Simulation summary

| compound | space group | system | theory | remark | result |
|---|---|---|---|---|---|
| BeHgSe$_{2}$ | I-42d, No. 122 | lithium incorporated on the beryllium sublattice | r2SCAN with HSE06 band edges | further charges may be stable | transition level above valence band (+1/-1) 0.08 eV; transition level below conduction band (+1/-1) 1.78 eV |
| beta-magnesium pyrovanadate | - | antisite vanadium on the magnesium sublattice, 2i site at (0.07, 0.29, 0.58) | DD-RSH-CAM | further charges may be stable | transition level above valence band (+3/+2) 0.90 eV; transition level below conduction band (+3/+2) 5.64 eV; transition level above valence band (+2/+1) 2.32 eV; transition level below conduction band (+2/+1) 4.23 eV; transition level above valence band (+1/0) 2.97 eV; transition level below conduction band (+1/0) 3.58 eV |
| ordered Ga$_{0.25}$Al$_{1.75}$O$_{3}$ | R-3, No. 148 | nitrogen incorporated on the oxygen sublattice, 18f site at (0.0, 0.16, 0.25) | r2SCAN with HSE06 band edges | - | transition level above valence band (0/-1) 3.00 eV; transition level below conduction band (0/-1) 4.40 eV |
| ordered Mg$_{0.5}$Cd$_{0.5}$Se | P-4m2, No. 115 | europium incorporated on the cadmium sublattice | r2SCAN+rVV10 with HSE06 band edges | - | transition level above valence band (+1/0) 0.80 eV; transition level below conduction band (+1/0) 1.69 eV |
| diamond cubic silicon | - | oxygen-vacancy pair (O$_{i}$–Va$_{Si}$) | HSE06 | - | transition level above valence band (+1/0) 0.08 eV; transition level below conduction band (+1/0) 1.06 eV; transition level above valence band (0/-1) 0.87 eV; transition level below conduction band (0/-1) 0.27 eV |
| 4H-SiC | P63mc | Ti on Si's site next to interstitial C | HSE06 | - | transition level above valence band (+2/0) 1.01 eV; transition level below conduction band (+2/0) 2.13 eV; transition level above valence band (0/-1) 2.26 eV; transition level below conduction band (0/-1) 0.88 eV; transition level above valence band (-1/-2) 2.65 eV; transition level below conduction band (-1/-2) 0.49 eV |
| Ca3SiO | Imma | interstitial H | r2SCAN with HSE06 band edges | further charges may be stable | transition level above valence band (+1/-1) 0.56 eV; transition level below conduction band (+1/-1) 0.03 eV |
| Mg$_{2}$NF | I4$_{1}$/amd, No. 141 | hydrogen at an interstitial site | DD-RSH-CAM | - | transition level above valence band (+1/-1) 3.46 eV; transition level below conduction band (+1/-1) 1.42 eV |
| Ca3ZrSi2O9 | P21/c | Ca vacancy, site 4e at 0.36 0.08 0.39 | HSE06 | - | transition level above valence band (+3/+2) 0.20 eV; transition level below conduction band (+3/+2) 6.13 eV; transition level above valence band (+2/+1) 1.00 eV; transition level below conduction band (+2/+1) 5.34 eV |
| AlLiK$_{2}$P$_{2}$ | Ibam, No. 72 | phosphorus self-interstitial | r2SCAN with HSE06 band edges | - | transition level above valence band (+2/+1) 0.03 eV; transition level below conduction band (+2/+1) 2.61 eV; transition level above valence band (0/-1) 1.34 eV; transition level below conduction band (0/-1) 1.30 eV |
| ferroelectric orthorhombic hafnium oxide | - | vacant oxygen site | HSE06 | - | transition level above valence band (-1/-2) 5.52 eV; transition level below conduction band (-1/-2) 0.57 eV |
| alpha-quartz silica | - | sulfur-carbon pair (S$_{O}$–C$_{O}$) | r2SCAN | C_O–S_O(+3) may not be converged; the host may rearrange around C_O–S_O(+2) | transition level above valence band (+3/+2) -0.60 eV |
| Li2CdSnS4 | Pmn21 | N on S's site, site 2a at 0 0.68 0.63 | HSE06 | - | transition level above valence band (+3/+2) 0.21 eV; transition level below conduction band (+3/+2) 2.86 eV; transition level above valence band (0/-1) 1.41 eV; transition level below conduction band (0/-1) 1.66 eV |
| Y2TeSe2 | Immm | interstitial Te | DD-RSH-CAM | further charges may be stable | transition level above valence band (+4/0) 0.23 eV; transition level below conduction band (+4/0) 2.19 eV; transition level above valence band (0/-1) 2.08 eV; transition level below conduction band (0/-1) 0.33 eV; transition level above valence band (-1/-2) 2.30 eV; transition level below conduction band (-1/-2) 0.11 eV |
| monoclinic silicon arsenide | - | carbon incorporated on the arsenic sublattice, 4i site at (0.33, 0, 0.33) | r2SCAN+rVV10 with HSE06 band edges | - | transition level above valence band (0/-1) 0.39 eV; transition level below conduction band (0/-1) 1.14 eV |
| AGGS | I-4, No. 82 | silicon incorporated on the gallium sublattice | HSE06 | - | transition level above valence band (+1/-1) 2.33 eV; transition level below conduction band (+1/-1) 0.74 eV |